Computed values

Ti5Si3 (P63/mcm), Cu substituting for Ti (15-fold site), 1 in 20; PBEsol; ΔE_sub: 1.90 eV
Ba2Mn2AlIn5 (I4/mmm); r2SCAN (remark: not the ground state); VRH Poisson's ratio: 0.248; polycrystalline P-wave velocity: 3.711 km s⁻¹; S-wave velocity of the polycrystalline material: 2.147 km s⁻¹; θD^el: 236.7 K
CaPd4Au8 (C2/m), neutral Au vacancy (10-fold site), 26-atom cell; r2SCAN; mean outward displacement of first-shell atoms from the defect site: -0.046 angstrom; maximum host-atom displacement Δr_max: 0.122 angstrom
Sc3SeS2 (Immm), (001) surface, 11.1 Å film; HSE06 (remark: doubtful: it includes the strain energy of another functional's geometry); γ_surf: 1.17 J m-2
AgNCO (P21/m, monoclinic), Ag-site Pd (PdAg), on 1 of 8 sublattice sites; PBEsol0; calculated ε(lowest unoccupied) − ε(highest occupied): 2.762 eV; total magnetization of the cell: 1 μ_B; maximum site-projected spin moment: 0.596 μ_B
Al4V5 (I4/mmm, tetragonal), (110) facet, film thickness 12.2 Å; HISS; work function: 4.70 eV
lacunar spinel GaV4Se8 (F-43m, cubic), (001) facet, film thickness 5.0 Å; r2SCAN; ⟨dNN⟩: 2.417 angstrom; height difference between the highest and lowest nuclei in the film: 2.987 angstrom; shortest interatomic distance d_min: 2.388 angstrom
AlMoV2 (Ama2, orthorhombic); PBEsol; heat of formation: -0.20 eV atom⁻¹
Al3RuNb2, (10-10)-oriented film, film thickness ~13 Å, plane indexed on the ordered lattice; HISS+SOC; calculated bandgap energy: 0.00 eV
Li2BF5 (I41/amd), neutral F vacancy (4-fold site), 32-atom cell, from the pure elements; r2SCAN; E_f: 7.41 eV
fluorite-type cobalt disilicide (Fm-3m, cubic), Si-site Cr (CrSi), on 1 of 16 sublattice sites; HSE06; ΔE_sub: 1.86 eV
Al3RuNb8C4 (Imm2, orthorhombic), neutral C vacancy defect (VC) (site 2 of 2), 32-atom supercell, elemental reference states; rMS-RPBEl (remark: doubtful: it includes the strain energy of another functional's geometry); E_f: 2.60 eV
LiNbO3-type magnesium titanate (R3c, rhombohedral), Mg-site P (PMg), on 1 of 8 sublattice sites; DD-RSH-CAM; calculated ε(lowest unoccupied) − ε(highest occupied): 0.000 eV; total magnetization of the cell: 1 μ_B; maximum site-projected spin moment: 0.209 μ_B
CaAl2Se4 (I422), (100) surface, 14.9 Å film; HISS; conduction band minimum below the vacuum level: 3.01 eV
Sn5PbSe6 (C2/m, monoclinic); r2SCAN+rVV10; volume: 27.1 Å³/atom
Al5Cu4Ni (P4/mmm, tetragonal), (101) facet, film thickness 8.7 Å; LDA (remark: doubtful: it includes the strain energy of another functional's geometry); γ_surf: 1.72 J m-2
Sc7AlN8 (P2/m), neutral N vacancy (site 1 of 4), 32-atom cell, from the pure elements; PET-OMat-S (machine-learned potential); E_f: 3.73 eV
Ti2CaN3 (Immm, orthorhombic); mBEEF (remark: doubtful: it includes the strain energy of another functional's geometry); heat of formation: -1.63 eV atom⁻¹
Bi2GaZr3Ta3 (P-62m, hexagonal); LDA (remark: doubtful: the cell's symmetry or starting geometry may have kept it from a lower structure); volume: 20.2 Å³/atom
8H-silicon carbide, Si-site Pd (PdSi) (site 1 of 4), Pd doping level: 3.12%; HSE06 (remark: doubtful: a hybrid seldom loses a moment, so this one has probably kept a false state from its start); calculated largest gap near EF: 0.747 eV; total magnetization of the cell: 0.000 μ_B; maximum site-projected spin moment: 0.000 μ_B; vs experiment: undoped SiC (8H, P63mc): band gap = 2.86 eV (indirect, exciton gap)
TlHgYMg (F-43m, cubic), (110) facet, film thickness 15.3 Å; HISS+SOC; work function: 4.00 eV
beta-ditantalum nitride, Ta-site vanadium, on 1 of 18 sublattice sites; r2SCAN; unit-cell edge length a: 5.272 angstrom; unit-cell parameter c: 4.912 angstrom; average bond length at the dopant site (3 nearest neighbors): 2.092 angstrom; relative change in mean atomic volume: -1.043 %
Fr3MnO4 (Imm2); r2SCAN; maximum site-projected spin moment: 1.560 μ_B
In4PSb3 (Cm); PET-OMat-S (machine-learned potential); volume: 33.9 Å³/atom